| Crystal | Symmetry | Functional | Shear modulus [GPa] | Young's modulus [GPa] |
|---|---|---|---|---|
| Pt2InSn | P-6m2 | r2SCAN | 41 | 113 |
| tetragonal PtAlSbO6 | #102 | r2SCAN | 117 | 302 |
| tetragonal ZrMoAl6 intermetallic | #123 | PBEsol | 86 | 211 |
| ScTaNi2Al2 | Cmc21 | r2SCAN | 84 | 213 |
| tetragonal Gd4Cu2O (gadolinium copper oxide) | #139 | r2SCAN | 26 | 71 |
| DyScRu2Os2Si2C2 | Amm2 | r2SCAN | 81 | 216 |
| Te2SeO7 | Pmn21 | r2SCAN+rVV10 | 20 | 51 |
| trigonal MnFeN2 (manganese iron nitride) | #164 | r2SCAN | 112 | 283 |